DFT results

rev-vdW-DF2 run on SiH4 adsorbed on Si-terminated TaSi2(10-12) precovered with 15.7 F per nm², 1.53 nm² cell (remark: this method missed its lab check on clean surfaces; the surface itself rearranges; the layer rearranges into a lower form than its reference; an adsorbed state may be short-lived; it may split as it lands; the layer has a lower arrangement that the search missed; the search may have missed a lower arrangement of the layer; may include a further rebuilding of the surface) finished: Ead (negative = bound) = -0.27 eV
r2SCAN+rVV10//rev-vdW-DF2 run on HCOOH adsorbed on Ir(111) precovered with 1.9 (EtCp) per nm², 1.61 nm² cell (remark: the same calculation in rev-vdW-DF2 missed its lab check on clean surfaces) finished: Ead (negative = bound) = -0.70 eV
r2SCAN+rVV10//rev-vdW-DF2 run on AlH3(N(CH3)3) adsorbed on Al/Ir-terminated IrAl(110) precovered with 15.6 Ir per nm², periodic surface cell of 1.02 square nanometres (remark: the same calculation in rev-vdW-DF2 missed its lab check on clean surfaces; a bond is so stretched that an adsorbate may be little more than its pieces; an adsorbed state may be short-lived; it may split as it lands) finished: Ead (negative = bound) = -4.73 eV
RPBE-D3//r2SCAN+rVV10 run on B2H6 adsorbed on bare rutile SnO2(110), coverage 0.78 per nm², intact (remark: not checked against measurements; depends on the slab's thickness; at best metastable, as a reacted form is lower in r2SCAN+rVV10) finished: energy of adsorption, negative when adsorption is favorable = -0.58 eV
RPBE//rev-vdW-DF2 run on SiH4* on hfac-precovered Rh(211) (1.7 hfac/nm²), 1.78 nm² cell, hfac: hexafluoroacetylacetonate (remark: the same calculation in rev-vdW-DF2 missed its lab check on clean surfaces; an adsorbed state may be short-lived; only a state on top of the layer, and a chemisorbed one may have been missed; it may split as it lands; the layer has a lower arrangement that the search missed) finished: Ead (negative = bound) = 0.12 eV
RPBE-D3//r2SCAN+rVV10 run on atomic N adsorbed on GaN(10-10), with one OH on each top Ga and one H on each top N, coverage of 1.01 × 10¹⁴ cm⁻² (remark: not checked against measurements; at best metastable, as a reacted form is lower in r2SCAN+rVV10; a bond of the surface opens) finished: energy of adsorption, negative when adsorption is favorable = -1.16 eV, adsorption energy with respect to 1/2 N2(g) = 3.90 eV
RPBE-D3//r2SCAN+rVV10 run on SOCl2/Si(111):H, with each top-layer Si bonded to a single H, 0.87 intact molecules per nm² (remark: not checked against measurements; at best metastable, as a reacted form is lower in r2SCAN+rVV10) finished: energy of adsorption, negative when adsorption is favorable = -0.30 eV
rev-vdW-DF2 run on Al(CH3CH(CH2)CH3)3 adsorbed on Al/Cu-terminated θ-CuAl2(101) (remark: this method missed its lab check; some starts fell apart, so it may be short-lived) finished: Ead (negative = bound) = -1.13 eV, ΔEf (vs. Al(s), CH4(g), H2(g)) = 6.67 eV
HSE06-D3//r2SCAN+rVV10 run on MgCp2 adsorbed on chlorinated rutile TiO2(110), with 2.6 terminal Cl and 2.6 bridging Cl per nm², 0.87 intact molecules per nm² (remark: not checked against measurements; depends on the slab's thickness) finished: energy of adsorption, negative when adsorption is favorable = -1.15 eV
rev-vdW-DF2 run on Ni(iPr-amd)2 adsorbed on Al/Ni-terminated NiAl(110) precovered with 3.0 C2H5 per nm², 1.64 nm² cell, iPr-amd: N,N'-diisopropylacetamidinate (remark: this method missed its lab check on clean surfaces) finished: Ead (negative = bound) = -1.36 eV, change in adsorbate binding energy from the clean surface (positive = weakened, negative = strengthened) = 0.71 eV
RPBE//rev-vdW-DF2 run on WCl6 on Si-terminated tetragonal WSi2(112) with 6.4 preadsorbed Cl atoms per nm², periodic surface cell of 1.24 square nanometres (remark: the same calculation in rev-vdW-DF2 missed its lab check on clean surfaces; the surface itself rearranges; it may split as it lands; a ligand has nearly left the adsorbed molecule; the layer has a lower arrangement that the search missed; may include a further rebuilding of the surface) finished: Ead (negative = bound) = 0.52 eV
r2SCAN+rVV10 run on Si(OEt)4 adsorbed on fluorinated β-Ga2O3(010), with 2.9 terminal F and 8.7 bridging F per nm², 0.73 intact molecules per nm² (remark: not checked against measurements; the surface is metastable, as it has a lower form) finished: energy of adsorption, negative when adsorption is favorable = -2.48 eV
RPBE//rev-vdW-DF2 run on O3 adsorbed on ethylbenzene-precovered Ru(10-15) (1.8 PhEt/nm²), 1.69 nm² cell, PhEt: ethylbenzene (remark: the same calculation in rev-vdW-DF2 missed its lab check on clean surfaces; includes a transfer of charge that depends on the cell, and is probably overstated; an adsorbed state may be short-lived; only a state on top of the layer, and a chemisorbed one may have been missed; it may split as it lands) finished: Ead (negative = bound) = -0.67 eV
ωB97M-V//r2SCAN+rVV10 run on RuCp2 adsorbed on hydroxylated monoclinic ZrO2(-111), with 2.3 terminal OH, 2.3 bridging OH and 2.3 H2O per nm², 0.75 intact molecules per nm² (remark: not checked against measurements) finished: energy of adsorption, negative when adsorption is favorable = -0.86 eV
ωB97M-V//r2SCAN+rVV10 run on Si(OEt)4 adsorbed on bare GaAs(110), 0.74 intact molecules per nm² (remark: the same calculation in r2SCAN+rVV10 missed its lab check) finished: energy of adsorption, negative when adsorption is favorable = -1.54 eV
r2SCAN+rVV10//rev-vdW-DF2 run on AlH3(N(CH3)3) adsorbed on Al/Sc-terminated Al3Sc(111) precovered with 2.5 acac per nm², 2.03 nm² cell, acac: acetylacetonate (remark: the same calculation in rev-vdW-DF2 missed its lab check on clean surfaces; it may split as it lands) finished: Ead (negative = bound) = -0.89 eV
optB88-vdW//rev-vdW-DF2 run on Rh(CH2CHCH2)(CO)2 adsorbed on Al/Rh-terminated RhAl(110) precovered with 5.9 CH3 per nm², 1.01 nm² cell (remark: the same calculation in rev-vdW-DF2 missed its lab check on clean surfaces) finished: Ead (negative = bound) = -2.11 eV, change in adsorbate binding energy from the clean surface (positive = weakened, negative = strengthened) = 0.79 eV
rev-vdW-DF2 run on Ni(CO)4 on the Ni/Si-terminated (111) surface of NiSi at an initial Cl coverage of 5.2 atoms nm⁻², periodic surface cell of 1.16 square nanometres (remark: this method missed its lab check on clean surfaces; an adsorbed state may be short-lived) finished: Ead (negative = bound) = -0.36 eV
HSE06-D3//r2SCAN+rVV10 run on H2 adsorbed on hydroxylated monoclinic HfO2(001), with 7.6 bridging OH per nm², coverage 0.95 per nm², intact (remark: not checked against measurements) finished: energy of adsorption, negative when adsorption is favorable = -0.13 eV
RPBE//rev-vdW-DF2 run on NO adsorbed on the Mo(110) surface precovered with 2.9 × 10^14 (CH3)3CN/cm², periodic surface cell of 1.75 square nanometres (remark: the same calculation in rev-vdW-DF2 missed its lab check on clean surfaces) finished: Ead (negative = bound) = -2.75 eV
optB88-vdW//rev-vdW-DF2 run on SiH2I2 adsorbed on Si-terminated PtSi(011) (axes b < a < c) precovered with 15.8 Si per nm², 1.58 nm² cell (remark: the same calculation in rev-vdW-DF2 missed its lab check on clean surfaces; the search may have missed a lower arrangement of the layer) finished: Ead (negative = bound) = -0.74 eV
RPBE//rev-vdW-DF2 run on Co(CO)4 adsorbed on Si-terminated CoSi2(111) precovered with 2.7 N(CH3)2 per nm², 1.12 nm² cell (remark: the same calculation in rev-vdW-DF2 missed its lab check on clean surfaces) finished: Ead (negative = bound) = 0.00 eV, change in adsorbate binding energy from the clean surface (positive = weakened, negative = strengthened) = 0.58 eV
rev-vdW-DF2 run on SiBrI3 on the Si-terminated C49-TiSi2(021) surface (a < c < b) (remark: this method missed its lab check; some starts fell apart, so it may be short-lived) finished: Ead (negative = bound) = -0.62 eV, formation energy ΔEf with respect to gaseous HBr, SiH4, HI and H2 = -3.36 eV
r2SCAN+rVV10 run on TaCl5 on the clean bixbyite In2O3(111) surface, 0.56 intact molecules per nm² (remark: not checked against measurements; partly dissociated, with a bond stretched by over 18%; at best metastable, as a reacted form is lower in r2SCAN+rVV10) finished: energy of adsorption, negative when adsorption is favorable = -3.07 eV